Computed values

Task: estimate the ωB97M-V without VV10//ωB97X-D3(BJ) result for gaseous ZnCl(StBu) (name: (tert-butanethiolato)chlorozinc).
Answer: dipole moment 2.54 D

Q: What does ωB97M-V//r²SCAN+rVV10 give for the reaction O-H* + Ru(EtCp)2 → O-Ru(EtCp)* + EtCpH (Ru(EtCp)2 = bis(ethylcyclopentadienyl)ruthenium) at a full inhibitor layer of 1,3-dimethylimidazol-2-ylidene (bound by IMe + H* → C5H9N2*; 0.7 per nm²) on amorphous SiO2 with a methylated surface, used as a model of SiOCH, having 2.8 Si-CH3 and 1.4 OH per square nanometer (1.45 nm² cell) (remark: not checked against measurements; one patch of a glass that a learned potential made; the slab may have a lower form)?
A: The transition-state energy (relative to the separated reactants) is 1.65 eV, the activation barrier (from the adsorbed state) is 2.63 eV, the shift of the transition-state energy by the inhibitor (inhibited less uninhibited surface, each at its best site) is 0.21 eV, the reaction energy (from the separated reactants to the adsorbed products) is 0.67 eV and the reaction energy (from the separated reactants to the separated products) is 2.20 eV.

Q: What does r²SCAN on r²SCAN+rVV10 geometries give for the reaction Si-O + HCl → Si-Cl + H-O of one molecule with one Si-O bond in amorphous carbon-doped silicon oxide (SiCOH) with a methyl/Si molar ratio of two thirds (represented by Si27C18O45H54) (at one 1.62 Å bond picked as typical, with the attacked Si bonded to 4 O, and the leaving O to 2 Si at an angle of 145° to the bond) (remark: the same calculation in r2SCAN+rVV10 missed its lab check on reaction energies; the glass is a bond-switching model)?
A: The reaction energy (from the free gas and the empty glass, negative if favourable) is 0.77 eV.

Task: estimate the r²SCAN-D4//ωB97X-D3(BJ) result for electron ionization of gaseous Co(CO)2(NO)(N2) with neutral loss of Co(CO)2(NO) to leave N2⁺ and 2 free electrons (remark: not checked against measurements).
Answer: thermochemical threshold energy at 0 K 16.39 eV

Q: What does optB88-vdW//rev-vdW-DF2 give for the SiCl2CH3* → SiClCH3* + Cl* step on the Ni-terminated δ-Ni2Si(100) slab (axes b < a < c) (remark: the same calculation in rev-vdW-DF2 missed its lab check)?
A: The activation barrier from the adsorbed reactant is 0.25 eV.

Q: What does B3LYP-D4/C-PCM give for the second intermediate in the aqueous cleavage of the Si-N bond of Si(NH2)3-NHSiH3 (a cluster model of silicon nitride) by HF with acetic acid (3 further explicit waters, etchant at 1 mol/L, its parts already together, associative path; at this point: adduct)?
A: The Si-N distance (bond to the leaving group) is 1.865 Å, the Si-F distance (new bond) is 1.698 Å and the angle between the new bond and the bond to the leaving group is 89 degrees.

Task: estimate the DFT-LDA result for wurtzite AlN with Zn on 18.8% of the cation sites and compensating vacancies on 6.25% of the N sites (stress-free, one quasi-random Al39Zn9N45 cell, single domain) (remark: not checked against measurements).
Answer: elastic constant C11 313 GPa, elastic constant C12 125 GPa, elastic constant C13 103 GPa, elastic constant C33 298 GPa and elastic constant C44 88 GPa

Q: What does rev-vdW-DF2//r²SCAN+rVV10 give for the reaction Cl* + H* → HCl(g) (recombinative desorption) at two neighbouring atoms of a step's edge (Ge-Cl and Ge-H) on Si(001)-(2×1) with SB steps lacking rebonded edge atoms and H passivation away from the reaction site (4.73 nm² cell) (remark: r2SCAN+rVV10 missed its lab check on barriers; a spin crossing wasn't calculated; a state with two lone dangling bonds may have a lower, spin-polarized form; its electronic state is in doubt; the saddle may be that of another motion)?
A: The overall barrier (largest rise from any state to a later one, desorption included) is 2.31 eV.

Task: estimate the rev-vdW-DF2 result for solid In(py)Br3 (molecular crystal, space group Pbca, 8 formula units per primitive cell) (remark: the crystal's structure is less sure, from a coarse mesh).
Answer: mean In-Br bond length 2.520 Å, mean In-N bond length 2.233 Å, shortest intermolecular Br-H contact 2.80 Å, shortest intermolecular Br-C contact 3.45 Å, shortest intermolecular Br-N contact 3.48 Å and shortest intermolecular In-Br contact 3.83 Å

Task: estimate the LAK result for Sr2Pb3 [P4/mbm] (r2SCAN structure).
Answer: product ρλ of resistivity and mean free path (constant mean free path, along a) 21.0 ×10⁻¹⁶ Ω m², product ρλ of resistivity and mean free path (constant mean free path, along c) 22.3 ×10⁻¹⁶ Ω m² and product ρλ of resistivity and mean free path (constant mean free path, from the conductivity's mean over directions) 21.5 ×10⁻¹⁶ Ω m²

Task: estimate the HSE06 hybrid DFT result for near-interfacial V_O defect containing 2 added H atoms, a-Al2O3 on a-InGa3Zn2O8 (4.9 Å into the amorphous InGa3Zn2O8 from interface 1) (remark: one site in one model; the passivant doesn't stay bonded at the defect).
Answer: net spin moment (charge state +2) 0.00 μB

Task: estimate the rev-vdW-DF2 result for SiCl2F adsorbed on Si/Ti-terminated C54-TiSi2(131) (axes a < b < c) (remark: some starts fell apart, so it may be short-lived).
Answer: net Bader charge on the adsorbate -0.81 e, work function change on adsorption (one adsorbate per 1.11 nm²) 0.56 eV and highest harmonic wavenumber of the adsorbate 821 cm-1

Q: What does r²SCAN+rVV10 give for Al0.67Sc0.33N (wurtzite), La content 16.7% of cation sites ((0001) film at 0% biaxial strain, one quasi-random Al24Sc16La8N48 cell, uniform polarization reversal through the layered hexagonal structure) (remark: not checked against measurements)?
A: The switching barrier is 254.2 meV per formula unit, the energy of the reversed state relative to the start, with the dopants left in place is 3.1 meV per formula unit and the spontaneous polarization (half the charge switched along c) is 95.4 μC/cm².

Task: estimate the HSE06 hybrid DFT result for In-Y co-doped wurtzite AlN with 4.17% In and 4.17% Y on the cation sites (stress-free, one quasi-random Al44In2Y2N48 cell) (remark: this method missed its lab check).
Answer: calculated band gap (counting any defect levels) 4.93 eV

Task: estimate the r2SCAN meta-GGA result for a zirconium–oxygen divacancy in monoclinic ZrO2 (in its lowest form at each charge) (remark: the supercell may bias an open shell's anisotropy; not checked against measurements).
Answer: lowest principal value of the elastic dipole (positive if it expands the crystal) (charge -3, Fermi level at the valence band top) 1.7 eV, middle principal value of the elastic dipole (positive if it expands the crystal) (charge -3, Fermi level at the valence band top) 4.1 eV and highest principal value of the elastic dipole (positive if it expands the crystal) (charge -3, Fermi level at the valence band top) 16.0 eV

Task: estimate the scalar-relativistic LDA result for a two-atom system of uncharged C and Sb in free space (lowest electronic state found, relative to the separate atoms) (remark: not checked against measurements; the basis may hold a barely bound electron too tightly).
Answer: interaction energy (0.15 Å apart) 10039.1 eV

Q: What does PBE0-D3(BJ)//ωB97X-D3(BJ) give for the gas-phase insertion pathway from GeCl4 + SiCl2 to GeCl3SiCl3?
A: The reaction enthalpy at 298 K is -199.4 kJ/mol.

Task: estimate the r²SCAN on r²SCAN+rVV10 geometries result for one NH3 molecule in organosilicate glass (SiCOH) with 25% of the bridging O atoms replaced by CH2 (Si32C16O48H32 supercell) (at one cell's bottleneck, centred 1.67 Å from the nearest atom of the undisturbed glass, closest contact H to O 2.08 Å) (remark: not checked against measurements; the glass is a bond-switching model).
Answer: barrier to permeation (highest point of the easiest path through the glass, relative to the free gas) 0.24 eV and barrier to diffusion (highest point of the easiest path through the glass, relative to the lowest site) 0.48 eV

Task: estimate the r²SCAN-D4//ωB97X-D3(BJ) result for gaseous SnMe(OH) (name: hydroxo(methyl)tin) (remark: not checked against measurements).
Answer: vertical ionization energy 8.31 eV, adiabatic ionization energy 8.07 eV, vertical electron affinity 0.57 eV, adiabatic electron affinity 0.71 eV and anion vertical detachment energy 0.77 eV

Q: What does one-shot HSE06 on r²SCAN+rVV10 orbitals and geometries give for a free-standing (100) film of 6 cation layers cut from non-polar orthorhombic (Pbcn) HfO2 (indexed on a 4.9 × 5.7 × 5.2 Å cell, with 1 HF taken up on each face per 30 Å² cell) (remark: not checked against measurements; sensitive to the arrangement of H; the k-mesh can miss a band edge)?
A: The electron affinity (from the bulk band edge, mean of both faces) is 2.52 eV.

Q: What does HSE06 (partly with r²SCAN force constants) + T-matrix and Boltzmann transport give for a gallium-for-germanium substitution in rutile GeO2 [P42/mnm] (charge -1, no free-carrier scattering, 1e20 defects/cm³, averaged over directions) (remark: the same calculation in r2SCAN missed its lab check on dopants that give free carriers; the defect's scattering is probably a little low)?
A: The reduction of the lattice thermal conductivity at 300 K is 3.9 % and the added thermal resistivity at 300 K is 0.78 m K/kW.

Task: estimate the detailed balance with unit sticking on optB88-vdW//rev-vdW-DF2 result for surface-bound PF3 on aluminum-terminated RuAl(100) (remark: the same calculation in rev-vdW-DF2 missed its lab check on binding energies; an adsorbate has partly split; some starts fell apart, so it may be short-lived).
Answer: log10 of the desorption rate constant in s⁻¹ (200 °C) -4.2, log10 of the desorption rate constant in s⁻¹ (300 °C) -0.7 and log10 of the desorption rate constant in s⁻¹ (400 °C) 1.7

Q: What does DD-PBE0 give for Cl at an interstitial site in amorphous In-Ga-Zn oxide (In:Ga:Zn = 2:1:1 at. ratio) (at a site where it rests at charge -1 as a chloride ion, with Cl bonded to Ga at 2.56 Å, In at 2.62 Å, In at 2.66 Å, Fermi level at the conduction band minimum, against ½Cl2) (remark: a learned potential made the glass; not checked against measurements; one site in one model; includes a lasting rearrangement of the glass)?
A: The formation energy (charge -1) is -0.27 eV.

Task: estimate the LAK on r²SCAN geometries result for a Ga atom (bonded to 4 O; 2.87 Å from the defect) at interstitial H (charge -1; as a hydroxyl; nearest metals Ga at 2.5 Å, In at 2.6 Å, In at 2.9 Å, Ga at 2.9 Å and In at 3.0 Å) in underdense amorphous InGaZnO4 of density 5.24 g/cm³ (remark: such values missed their lab check; a learned potential made the glass; metals trap two of the electrons, and in HSE06 such forms are almost never as stable as charge +1; includes a lasting rearrangement of the glass).
Answer: quadrupole coupling C_Q of ⁷¹Ga 8.6 MHz

Task: estimate the r²SCAN+rVV10 result for Hf0.5Zr0.5O2 with the monoclinic P21/c structure, La acceptors on 6.25% of the cation sublattice, O-site vacancies (1.56%) providing charge compensation (clamped to the polar phase's (001) plane at +2% biaxial strain, in its own lowest orientation, one quasi-random Hf15Zr15La2O63 cell) (remark: not checked against measurements).
Answer: calculated band gap (counting any defect levels) 3.94 eV

Q: What does HSE06-D3//r²SCAN+rVV10 give for HCl/α-Al2O3(1-102) (clean surface) (coverage 0.82 per nm², reacted: split into Cl (on Al) and H (on O), 1 Cl-H bond opened) (remark: not checked against measurements; other products may be lower)?
A: The reactive adsorption energy from the gas (negative if exothermic) is -2.05 eV.

Q: What does ωB97X-D3(BJ) give for the bimolecular gas-phase exchange Ta(CH3)3Cl2 + AlH3 → TaH(CH3)2Cl2 + AlH2(CH3)?
A: The transition-state entropy at 298 K and 1 bar (relative to the separated reactants, singlet path, step 2 of 2) is -157.5 J/(mol K) and the zero-point contribution to the transition-state enthalpy (relative to the separated reactants, singlet path, step 2 of 2) is 13.1 kJ/mol.

Task: estimate the r²SCAN+rVV10 result for Zr on free-standing 1L h-BN with a single-ring hexavacancy (where it lands) (remark: this method missed its lab check).
Answer: distance from the sheet's mid-plane 0.00 Å

Task: estimate the r2SCAN meta-GGA result for a titanium-for-silicon substitution in hafnon (HfSiO4).
Answer: Bader charge of the Ti atom (defect charge 0) 2.23 e, Bader charge of the Ti atom (defect charge -1) 1.96 e and Bader charge of the Ti atom (defect charge -2) 1.66 e

Task: estimate the GGA-PBEsol result for Hf2Au [I4/mmm].
Answer: lattice constant a 3.210 Å and lattice constant c 11.551 Å
Experiment gives it a = 3.231, c = 11.606 Å (C11b).

Task: estimate the HSE06 on r²SCAN geometries result for an O atom (bonded to 3 Ga; 2.70 Å from the defect) at an O vacancy holding one H (charge -1; as H on metal; the missing O was bonded to 3 Ga; nearest metals Ga at 1.3 Å, Ga at 1.6 Å, Ga at 2.6 Å, Ga at 3.5 Å and Ga at 3.5 Å) in Ga2O3 with an amorphous structure (remark: such values missed their lab check; a learned potential made the glass; metals trap two of the electrons, and in HSE06 such forms are almost never as stable as charge +1).
Answer: quadrupole coupling C_Q of ¹⁷O 5.25 MHz

Q: What does ωB97X-D3(BJ) give for gaseous SiH2(NHtBu) (name: (tert-butylamido)dihydridosilicon)?
A: The zero-point energy is 4.224 eV.